Simulation summary

We ran HSE06 on r2SCAN+rVV10 geometries on a slab model of the orthorhombic Pca21 Hf₀.₅Zr₀.₅O₂ (110) surface (free-standing, 8 cation layers) (alternating hafnium and zirconium planes, polar along c, strained -1.5% in both in-plane directions, both faces bare) (remark: this method missed its lab check; the k-mesh can miss a band edge) and found that its mean bulk-based ionization potential (IP) of the top and bottom surfaces is 6.83 eV.
When a slab model of the orthorhombic Pca21 HfO₂ (001) surface (free-standing, 12 cation layers) (c as polar axis, F⁻ bound to the positive polar surface and F on O sites of the negative one, areal density 1 per 26 Å² each) is calculated with r2SCAN+rVV10 (remark: not checked against measurements; the k-mesh can miss a band edge), the ionisation energy of the positively polarised face is 6.89 eV, the IP on the negative side of the polarization is 7.27 eV, the electron affinity E_vac − EC on the side with positive bound polarization charge is 2.75 eV, the depth of the conduction band minimum below the vacuum level of the negative polar face is 3.13 eV and the calculated VBM–CBM gap (counting any surface states) is 4.15 eV.
We ran r2SCAN+rVV10 on a free-standing (101) film of 8 cation layers cut from polar orthorhombic (Pca21) ZrO2 (polar axis c, with 2 × (F⁻ added on the positive face and O replaced by F on the negative face) per 37 Å² cell) (remark: the same calculation in HSE06 missed its lab check; the k-mesh can miss a band edge) and found that its ionization energy from the bulk VBM at the positive polar surface is 7.67 eV and its bulk-referenced IP on the negative side of the polarization is 5.89 eV.